DFT results

Calculations on SiGe (F-43m) with Bi on 6.25% of the Si sites (1.5×10²¹ cm⁻³) (ordered alloy, periodic array of neutral dopants, at the undoped r2SCAN lattice, no spin-orbit coupling) with r2SCAN (remark: not checked against measurements) yield a shift of the valence band edge on doping (aligned at the host's cores) of -0.048 eV, a spectral weight kept by the valence band edge of 95 %, a share of the valence band edge on Bi of 5.7 %, a shift of the conduction band edge on doping (aligned at the host's cores) of -0.137 eV, a spectral weight kept by the conduction band edge of 87 % and a share of the conduction band edge on Bi of 8.9 %.
Calculations on antimony-doped Si₃Ge (P-4m2) containing 3.8×10²⁰ cm⁻³ of substitutional Sb_Ge (3.12% of that sublattice) (ordered alloy phase, periodic dopants in the neutral charge state, undoped r2SCAN lattice vectors, spin-orbit effects omitted) with TASK on r²SCAN geometries (remark: not checked against measurements) yield a shift of the valence band edge on doping (aligned at the host's cores) of -0.023 eV, a spectral weight kept by the valence band edge of 100 %, a share of the valence band edge on Sb of 1.2 %, a shift of the conduction band edge on doping (aligned at the host's cores) of -0.091 eV, a spectral weight kept by the conduction band edge of 97 % and a share of the conduction band edge on Sb of 4.0 %.
With TASK on r²SCAN geometries, we obtain for In2O3 (Ia-3) with Si on 6.25% of the In sites (1.9×10²¹ cm⁻³) (periodic array of neutral dopants, site beside 6 O, at the undoped r2SCAN lattice, site symmetry -3, no spin-orbit coupling) (remark: not checked against measurements; another form is close in energy, and other methods may prefer it) a shift of the valence band edge on doping (aligned at the host's cores) of 0.001 eV, a spectral weight kept by the valence band edge of 79 %, a share of the valence band edge on Si of 0.1 %, a shift of the conduction band edge on doping (aligned at the host's cores) of -0.183 eV, a spectral weight kept by the conduction band edge of 97 % and a share of the conduction band edge on Si of 1.9 %.
With TASK on r²SCAN geometries, we obtain for F-43m InP with [Si_In] = 1.2×10²¹ cm⁻³ (6.25% of In sites) (ordered doping with neutral centers, lattice parameters constrained to undoped r2SCAN+rVV10 values, excluding spin-orbit coupling) (remark: not checked against measurements) a shift of the valence band edge on doping (aligned at the host's cores) of -0.124 eV, a spectral weight kept by the valence band edge of 93 %, a share of the valence band edge on Si of 0.6 %, a shift of the conduction band edge on doping (aligned at the host's cores) of -0.241 eV, a spectral weight kept by the conduction band edge of 93 % and a share of the conduction band edge on Si of 4.4 %.
Calculations on Si3Ge (P-4m2) with N on 2.08% of the Si sites (7.5×10²⁰ cm⁻³) (ordered alloy, periodic array of neutral dopants, site beside 4 Si, at the undoped r2SCAN lattice, site symmetry m, no spin-orbit coupling) with LAK on r²SCAN geometries (remark: not checked against measurements) yield a shift of the valence band edge on doping (aligned at the host's cores) of -0.030 eV, a spectral weight kept by the valence band edge of 88 %, a share of the valence band edge on N of 2.0 %, a spin splitting of the valence band edge (minority minus majority) of -0.026 eV, a shift of the conduction band edge on doping (aligned at the host's cores) of 0.021 eV and a spectral weight kept by the conduction band edge of 95 %.
With LAK on r²SCAN geometries, we obtain for InAs (space group F-43m) doped with 6.6×10²⁰ cm⁻³ Ge occupying 3.7% of the In sublattice (ordered doping with neutral centers, lattice parameters constrained to undoped r2SCAN+rVV10 values, excluding spin-orbit coupling) (remark: not checked against measurements; its carriers are neither clearly free nor bound) a shift of the valence band edge on doping (aligned at the host's cores) of -0.035 eV, a spectral weight kept by the valence band edge of 98 % and a share of the valence band edge on Ge of 0.3 %.
With LAK on r²SCAN geometries, we obtain for F-43m GaAs with [Al_Ga] = 1.4×10²¹ cm⁻³ (6.25% of Ga sites) (neutral dopants on a regular lattice, r2SCAN cell of the dopant-free crystal, SOC off) (remark: not checked against measurements) a shift of the valence band edge on doping (aligned at the host's cores) of -0.030 eV, a spectral weight kept by the valence band edge of 99 %, a share of the valence band edge on Al of 0.9 %, a shift of the conduction band edge on doping (aligned at the host's cores) of 0.064 eV, a spectral weight kept by the conduction band edge of 98 % and a share of the conduction band edge on Al of 1.3 %.
With LAK on r²SCAN geometries, we obtain for Si-doped InGaZnO₄ (R3m, 25% of Ga sites substituted, 3.1×10²¹ cm⁻³) (periodically doped crystal, Ga and Zn segregated by layer, neutral dopants, cell held at the pristine r2SCAN size and shape, no spin-orbit interaction) (remark: not checked against measurements) a shift of the valence band edge on doping (aligned at the host's cores) of -0.133 eV, a spectral weight kept by the valence band edge of 95 %, a share of the valence band edge on Si of 0.1 %, a shift of the conduction band edge on doping (aligned at the host's cores) of -0.115 eV, a spectral weight kept by the conduction band edge of 97 % and a share of the conduction band edge on Si of 3.3 %.
With r2SCAN, we obtain for InAs (space group F-43m) doped with 5.6×10²⁰ cm⁻³ Mg occupying 3.12% of the In sublattice (ordered doping with neutral centers, lattice parameters constrained to undoped r2SCAN+rVV10 values, excluding spin-orbit coupling) (remark: not checked against measurements) a shift of the valence band edge on doping (aligned at the host's cores) of 0.026 eV, a spectral weight kept by the valence band edge of 99 %, a share of the valence band edge on Mg of 0.2 %, a shift of the conduction band edge on doping (aligned at the host's cores) of 0.101 eV, a spectral weight kept by the conduction band edge of 97 % and a share of the conduction band edge on Mg of 0.4 %.
Calculations on ZnO (space group P6_3mc) doped with 8.8×10²⁰ cm⁻³ of Ta replacing 2.08% of the Zn atoms (neutral dopants in a periodic supercell, lattice constants fixed at the undoped r2SCAN values, 3m site symmetry, without SOC) with HSE06 on r²SCAN geometries (remark: not checked against measurements; its carriers are neither clearly free nor bound) yield a shift of the valence band edge on doping (aligned at the host's cores) of -0.043 eV, a spectral weight kept by the valence band edge of 82 % and a share of the valence band edge on Ta of 0.1 %.
With HSE06 on r²SCAN geometries, we obtain for β-Ga₂O₃:Cl (C2/m, [Cl] = 9.5×10²⁰ cm⁻³, on 1.67% of O sites) (periodic array of neutral dopants, site beside 3 Ga (1 of them tetrahedral), at the undoped r2SCAN lattice, no spin-orbit coupling) (remark: not checked against measurements) a shift of the valence band edge on doping (aligned at the host's cores) of -0.001 eV, a spectral weight kept by the valence band edge of 96 %, a share of the valence band edge on Cl of 1.9 %, a shift of the conduction band edge on doping (aligned at the host's cores) of -0.101 eV, a spectral weight kept by the conduction band edge of 99 % and a share of the conduction band edge on Cl of 0.8 %.
Calculations on F-43m SiGe with [Sb_Ge] = 1.5×10²¹ cm⁻³ (6.25% of Ge sites) (ordered alloy phase, periodic dopants in the neutral charge state, undoped r2SCAN lattice vectors, spin-orbit effects omitted) with HSE06 on r²SCAN geometries (remark: not checked against measurements) yield a shift of the valence band edge on doping (aligned at the host's cores) of -0.081 eV, a spectral weight kept by the valence band edge of 99 %, a share of the valence band edge on Sb of 5.0 %, a shift of the conduction band edge on doping (aligned at the host's cores) of -0.140 eV, a spectral weight kept by the conduction band edge of 97 % and a share of the conduction band edge on Sb of 7.9 %.
With TASK on r²SCAN geometries, we obtain for F-43m InAs with [Cd_In] = 1.1×10²¹ cm⁻³ (6.25% of In sites) (ordered doping with neutral centers, lattice parameters constrained to undoped r2SCAN+rVV10 values, excluding spin-orbit coupling) (remark: not checked against measurements) a shift of the valence band edge on doping (aligned at the host's cores) of 0.122 eV, a spectral weight kept by the valence band edge of 97 %, a share of the valence band edge on Cd of 3.2 %, a shift of the conduction band edge on doping (aligned at the host's cores) of 0.140 eV, a spectral weight kept by the conduction band edge of 98 % and a share of the conduction band edge on Cd of 2.7 %.
Calculations on SiGe (F-43m) with In on 1.56% of the Ge sites (3.7×10²⁰ cm⁻³) (ordered alloy, periodic array of neutral dopants, at the undoped r2SCAN lattice, no spin-orbit coupling) with LAK on r²SCAN geometries (remark: not checked against measurements) yield a shift of the valence band edge on doping (aligned at the host's cores) of 0.116 eV, a spectral weight kept by the valence band edge of 87 %, a share of the valence band edge on In of 5.1 %, a shift of the conduction band edge on doping (aligned at the host's cores) of 0.027 eV, a spectral weight kept by the conduction band edge of 99 % and a share of the conduction band edge on In of 0.5 %.
With LAK on r²SCAN geometries, we obtain for Si3Ge (P-4m2) with Sb on 4.17% of the Si sites (1.5×10²¹ cm⁻³) (ordered alloy, periodic array of neutral dopants, site beside 2 Si and 2 Ge, at the undoped r2SCAN lattice, site symmetry mm2, no spin-orbit coupling) (remark: not checked against measurements; another form is close in energy, and other methods may prefer it) a shift of the valence band edge on doping (aligned at the host's cores) of -0.073 eV, a spectral weight kept by the valence band edge of 99 %, a share of the valence band edge on Sb of 6.0 %, a shift of the conduction band edge on doping (aligned at the host's cores) of -0.103 eV, a spectral weight kept by the conduction band edge of 99 % and a share of the conduction band edge on Sb of 5.7 %.
With TASK on r²SCAN geometries, we obtain for Si-doped InGaZnO₄ (R3m, 11.1% of Zn sites substituted, 1.4×10²¹ cm⁻³) (periodically doped crystal, Ga and Zn segregated by layer, neutral dopants, cell held at the pristine r2SCAN size and shape, no spin-orbit interaction) (remark: not checked against measurements) a shift of the valence band edge on doping (aligned at the host's cores) of -0.160 eV, a spectral weight kept by the valence band edge of 64 %, a share of the valence band edge on Si of 0.1 %, a shift of the conduction band edge on doping (aligned at the host's cores) of -0.196 eV, a spectral weight kept by the conduction band edge of 98 % and a share of the conduction band edge on Si of 0.7 %.
Calculations on 2H-MoSe2 (P63/mmc) with P on 6.25% of the Se sites (2.0×10²¹ cm⁻³) (bulk layered crystal, periodic array of neutral dopants, at the undoped r2SCAN+rVV10 lattice, no spin-orbit coupling) with LAK on r²SCAN+rVV10 geometries (remark: not checked against measurements) yield a shift of the valence band edge on doping (aligned at the host's cores) of 0.388 eV, a spectral weight kept by the valence band edge of 71 %, a share of the valence band edge on P of 14 %, a shift of the conduction band edge on doping (aligned at the host's cores) of 0.071 eV, a spectral weight kept by the conduction band edge of 94 % and a share of the conduction band edge on P of 0.6 %.
With TASK on r²SCAN geometries, we obtain for heavily tellurium-doped 3C-SiC (F-43m, doping concentration 1.8×10²¹ cm⁻³, 3.7% Si-site substitution) (neutral dopants in a periodic supercell, lattice constants fixed at the undoped r2SCAN values, -43m site symmetry, without SOC) (remark: not checked against measurements; another form is close in energy, and other methods may prefer it) a shift of the valence band edge on doping (aligned at the host's cores) of -0.122 eV, a spectral weight kept by the valence band edge of 98 %, a share of the valence band edge on Te of 0.8 %, a shift of the conduction band edge on doping (aligned at the host's cores) of -0.326 eV, a spectral weight kept by the conduction band edge of 97 % and a share of the conduction band edge on Te of 14 %.
With r2SCAN, we obtain for F-43m InAs with [P_As] = 1.1×10²¹ cm⁻³ (6.25% of As sites) (ordered doping with neutral centers, lattice parameters constrained to undoped r2SCAN+rVV10 values, excluding spin-orbit coupling) (remark: not checked against measurements) a shift of the valence band edge on doping (aligned at the host's cores) of -0.022 eV, a spectral weight kept by the valence band edge of 100 %, a share of the valence band edge on P of 4.0 %, a shift of the conduction band edge on doping (aligned at the host's cores) of -0.001 eV, a spectral weight kept by the conduction band edge of 100 % and a share of the conduction band edge on P of 2.9 %.
With LAK on r²SCAN geometries, we obtain for tellurium-doped Si₃Ge (P-4m2) with [Te_Si] = 1.5×10²¹ cm⁻³ (4.17% of that sublattice) (ordered alloy, periodic array of neutral dopants, site beside 2 Si and 2 Ge, at the undoped r2SCAN lattice, site symmetry mm2, no spin-orbit coupling) (remark: not checked against measurements; another form is close in energy, and other methods may prefer it) a shift of the valence band edge on doping (aligned at the host's cores) of -0.172 eV, a spectral weight kept by the valence band edge of 95 %, a share of the valence band edge on Te of 5.5 %, a shift of the conduction band edge on doping (aligned at the host's cores) of -0.162 eV, a spectral weight kept by the conduction band edge of 95 % and a share of the conduction band edge on Te of 5.6 %.
Calculations on Si3Ge (P-4m2) with Sn on 3.12% of the Ge sites (3.8×10²⁰ cm⁻³) (ordered alloy, periodic array of neutral dopants, at the undoped r2SCAN lattice, no spin-orbit coupling) with HSE06 on r²SCAN geometries (remark: not checked against measurements) yield a shift of the valence band edge on doping (aligned at the host's cores) of 0.016 eV, a spectral weight kept by the valence band edge of 99 %, a share of the valence band edge on Sn of 2.1 %, a shift of the conduction band edge on doping (aligned at the host's cores) of -0.005 eV, a spectral weight kept by the conduction band edge of 100 % and a share of the conduction band edge on Sn of 1.5 %.
Calculations on In₂O₃ (cubic, Ia-3) with 6.25% La occupancy of the In sublattice (1.9×10²¹ cm⁻³) (neutral dopant in a periodic supercell, site coordinated by 6 O, undoped r2SCAN lattice parameters, site symmetry 2, without SOC) with LAK on r²SCAN geometries (remark: not checked against measurements; another form is close in energy, and other methods may prefer it) yield a shift of the valence band edge on doping (aligned at the host's cores) of -0.056 eV, a spectral weight kept by the valence band edge of 94 %, a share of the valence band edge on La of 2.1 %, a shift of the conduction band edge on doping (aligned at the host's cores) of 0.234 eV, a spectral weight kept by the conduction band edge of 89 % and a share of the conduction band edge on La of 0.7 %.
Calculations on InP (space group F-43m) doped with 6.1×10²⁰ cm⁻³ Se occupying 3.12% of the P sublattice (ordered doping with neutral centers, lattice parameters constrained to undoped r2SCAN+rVV10 values, excluding spin-orbit coupling) with HSE06 on r²SCAN geometries (remark: not checked against measurements) yield a shift of the valence band edge on doping (aligned at the host's cores) of -0.060 eV, a spectral weight kept by the valence band edge of 99 %, a share of the valence band edge on Se of 1.6 %, a shift of the conduction band edge on doping (aligned at the host's cores) of -0.107 eV, a spectral weight kept by the conduction band edge of 98 % and a share of the conduction band edge on Se of 1.7 %.
Calculations on H-doped InGaZnO₄ (R3m, 2.78% of O sites substituted, 1.4×10²¹ cm⁻³) (crystal with Ga and Zn in separate layers, periodic array of neutral dopants, site beside 1 Ga and 3 Zn, at the undoped r2SCAN lattice, site symmetry m, no spin-orbit coupling) with r2SCAN (remark: not checked against measurements) yield a shift of the valence band edge on doping (aligned at the host's cores) of -0.127 eV, a spectral weight kept by the valence band edge of 78 %, a share of the valence band edge on H of 0.0 %, a shift of the conduction band edge on doping (aligned at the host's cores) of 0.182 eV, a spectral weight kept by the conduction band edge of 91 % and a share of the conduction band edge on H of 2.4 %.